- Fe2Be17 in R-3m, compare: mixture: GGA-PBEsol PBEsol equilibrium volume 7.98 Å³/atom, energy of formation ΔE$_{f}$ (GGA-PBEsol) -0.108 eV/atom, largest magnetic moment on any atom in GGA-PBEsol 0.00 Bohr magnetons
- LuReN$_{3}$ in Pnma, compare: mixture: GGA-PBEsol PBEsol equilibrium volume 11.02 Å³/atom, energy of formation ΔE$_{f}$ (GGA-PBEsol) -0.820 eV/atom
- Zr$_{2}$Ir$_{2}$SbAs in P$\bar{4}$m2, compare: mixture: GGA-PBEsol PBEsol equilibrium volume 19.80 Å³/atom, energy of formation ΔE$_{f}$ (GGA-PBEsol) -0.921 eV/atom